First-principles data

Task: estimate the PBEsol result for Zr2HfLa4O12 (R-3, No. 148) ([11-20] axis strained uniaxially by -1%).
Answer: lattice parameter along the a axis 5.793 Å, c lattice constant 26.44 Å, crystal density 7.235 g/cm^3, average distance from each atom to its closest neighbor 2.126 Å, d_min(O–first shell) 2.038 Å and longest O bond length in the first coordination shell 2.422 Å

Task: estimate the PBEsol result for a 2D sheet of ReMoTe4 (remark: doubtful: it includes the strain energy of another functional's geometry).
Answer: ΔHf -0.04 eV/atom

Task: estimate the LDA result for Ta3Hf2C5 (R-3m, No. 166) (+1% (0001) biaxial strain).
Answer: average DOS within approximately ±0.2 eV of the Fermi level 0.277 states/eV per atom

Task: estimate the LAK result for AgCo (P-3m1, No. 164) (fixed CoCu cell).
Answer: magnetic moment 0.84 μB/atom

Task: estimate the RPBE result for FePdAs (P-62m).
Answer: calculated energy band gap 0.00 eV

Task: estimate the LDA result for Ag3Sb (P63/mmc, No. 194) (remark: doubtful).
Answer: average DOS within approximately ±0.2 eV of the Fermi level 0.185 states/eV per atom

Q: What does SevenNet-0 (machine-learned potential) give for stannite-type SnZnAg2S4?
A: The G_Hill is 13.46 GPa, the VRH Young's modulus is 37.10 GPa, the ΔE relative to Pmn21 is 6.73 meV/atom, the ν_VRH is 0.378, the polycrystalline P-wave velocity is 3.848 km s⁻¹ and the polycrystalline shear wave velocity is 1.705 km s⁻¹.

Q: What does PBEsol give for Lu2ScAlO6 (I4/m) (at 4 GPa) (remark: doubtful)?
A: The harmonic mean of the directional hole effective masses is 1.321 m_e.